Formula; Symmetry; Case; Theory; Remark; Highest zone-center phonon frequency [cm-1]
Ge3Sn6C; R3m, rhombohedral; at 3 GPa; PBEsol; without LO-TO splitting; 536